First-principles data

transition-state theory on r2SCAN+rVV10 (no better than guessing on published processes) gives the initial uptake of bis(ethylcyclopentadienyl)ruthenium after the inhibitor bis(dimethylamino)dimethylsilane (100 Pa; a full layer wherever it stays) on amorphous WO3 with 4.1 OH per nm² (a model of tungsten's native oxide) versus methylated amorphous SiO2 (a model of SiOCH), with 2.8 Si-CH3 and 1.4 OH per nm² (gas-phase precursor at a pressure of 10 Pa) (remark: this method missed its lab check on sticking probabilities; first steps on ideal surfaces, not a film's selectivity; one patch of a glass that a learned potential made; the slab may have a lower form; this approach missed its lab check on selectivity; uptake on SiOCH may be too high; uptake on oxidised W may be too low) a log10 of the uptake rate on oxidised W over that on SiOCH at 150 °C of -25.9, a log10 of the uptake rate on oxidised W over that on SiOCH at 250 °C of -22.0 and a log10 of the uptake rate on oxidised W over that on SiOCH at 350 °C of -19.2.